Formula  Symmetry  Method  Result
Nb10NaO18  P21/c  DFT-r2SCAN  Bader partial charge averaged over Na sites 0.92 e; Bader partial charge averaged over Nb sites 2.16 e; Bader partial charge averaged over O sites -1.25 e
K2NpTaO6  Fm-3m  r²SCAN+U  K 3p electron count per atom (filled states) 6.0; barycentre of the filled part of the K 3p band referenced to the valence band edge Ev -12.54 eV; Np 6d electron count per atom (filled states) 1.6; barycentre of the filled part of the Np 6d band referenced to the valence band edge Ev -3.93 eV; Np 5f electron count per atom (filled states) 3.6; barycentre of the filled part of the Np 5f band referenced to the valence band edge Ev -1.90 eV